{"compound": "NpNiLi₂O₆", "space_group": "P1", "method": "r2SCAN+U", "me* at 5° from c [mₑ]": 1.8, "electron m* at 4° relative to the a axis [mₑ]": 7.6, "electron effective mass m* along a direction tilted 3° from the reciprocal axis b* [mₑ]": 14}
{"compound": "CsCO₂F", "space_group": "P2₁/m", "method": "r²SCAN", "effective mass mn* for electrons 12° away from [101] [mₑ]": 0.52, "effective mass mn* for electrons 14° away from [10−1] [mₑ]": 0.65, "effective mass of electrons along the crystallographic b axis [mₑ]": 0.68}
{"compound": "C₁₄H₁₃ClO₄", "space_group": "P-1", "method": "r2SCAN+rVV10", "electron effective mass at 14° from the b axis [mₑ]": 11, "effective mass mn* for electrons 8° away from [10−1] [mₑ]": 43}
{"compound": "PaRb₂I₅F", "space_group": "I4mm", "method": "r2SCAN+rVV10", "me* in the ab plane [mₑ]": 5.1}
{"compound": "Na6Sr3P4S16", "space_group": "R3m", "method": "r²SCAN", "me* in the ab plane [mₑ]": 3.0, "effective mass of electrons along the crystallographic c axis [mₑ]": 0.81}
{"compound": "CuN₄O₁₀", "space_group": "P2₁/m", "method": "r2SCAN+rVV10", "effective mass of electrons along the crystallographic b axis [mₑ]": 12}
{"compound": "Lu₂Ba₃O₅Se", "space_group": "P4/mmm", "method": "r²SCAN", "me* in the ab plane [mₑ]": 0.74, "effective mass of electrons along the crystallographic c axis [mₑ]": 0.35}
{"compound": "Na₂PdSe₂O₆", "space_group": "C2/m", "method": "r²SCAN", "effective mass of electrons along the crystallographic b axis [mₑ]": 1.2, "me* (⊥ ab) [mₑ]": 5.0, "me* along a [mₑ]": 12}
{"compound": "Mg₃B₂O₆", "space_group": "R-3c", "method": "r²SCAN", "me* in the ab plane [mₑ]": 0.53, "effective mass of electrons along the crystallographic c axis [mₑ]": 0.37}
{"compound": "PdSeF₆", "space_group": "R-3", "method": "r²SCAN", "me* in the ab plane [mₑ]": 5.8, "effective mass of electrons along the crystallographic c axis [mₑ]": 16}
{"compound": "Cu₂C₃N₃H₃I₂", "space_group": "Cmc2₁", "method": "r²SCAN", "effective mass of electrons along the crystallographic b axis [mₑ]": 1.9, "effective mass of electrons along the crystallographic c axis [mₑ]": 4.4, "me* along a [mₑ]": 13}
{"compound": "Li4Mn3FeO8", "space_group": "R-3m", "method": "r2SCAN+U", "me* in the ab plane [mₑ]": 3.2, "effective mass of electrons along the crystallographic c axis [mₑ]": 3.9}
{"compound": "Cd₂Si₂As₃P", "space_group": "C2", "method": "r²SCAN", "electron effective mass at 11° from the normal to the ab plane [mₑ]": 0.18, "effective mass of electrons along the crystallographic b axis [mₑ]": 0.19, "electron m* at 11° relative to the a axis [mₑ]": 0.24}
{"compound": "Ag₃GaP₂O₈", "space_group": "C2/m", "method": "r²SCAN", "effective mass mn* for electrons 6° away from [10−1] [mₑ]": 0.44, "effective mass mn* for electrons 14° away from [101] [mₑ]": 0.48, "effective mass of electrons along the crystallographic b axis [mₑ]": 0.66}
{"compound": "Ba₂GeS₃F₂", "space_group": "Pnma", "method": "r²SCAN", "me* along a [mₑ]": 1.0, "effective mass of electrons along the crystallographic c axis [mₑ]": 2.5, "effective mass of electrons along the crystallographic b axis [mₑ]": 16}
{"compound": "TiInNa₂S₄", "space_group": "P2/m", "method": "r²SCAN", "effective mass of electrons along the crystallographic b axis [mₑ]": 0.45, "effective mass mn* for electrons 5° away from [101] [mₑ]": 2.4, "effective mass mn* for electrons 2° away from [10−1] [mₑ]": 7.8}